Calculated properties

## γ-InSe (R3m) doped with As on 3.12% of the Se sites (5.3×10²⁰ cm⁻³), bulk layered crystal, periodic array of neutral dopants, site beside 3 In (in its layer's lower half, along z), at the undoped r2SCAN+rVV10 lattice, site symmetry 3m
r²SCAN+rVV10 results
remark: not checked against measurements; another form is close in energy, and other methods may prefer it
Δa/a per unit doping concentration: -2.49 Å³
computed energy gap change attributable purely to doping-induced lattice strain: -0.113 eV